Calculated properties

- defect chalcopyrite CdAl2Te4 (space group I-4), (102) surface: DFT (r2SCAN) surface formation energy 0.43 J/m²
- Zr2IrAl3 (space group R-3m), (02-21) surface: DFT (r2SCAN) surface formation energy 1.88 J/m²
- Ge5 Se4 Te1 (11-1) surface (space group C2/m, monoclinic): r²SCAN+rVV10 (remark: perhaps lowered by a distortion) surface formation energy 0.35 J/m²
- Pt17MoO36 (space group P-3m1), (0001) surface: r²SCAN+rVV10 surface formation energy 0.26 J/m²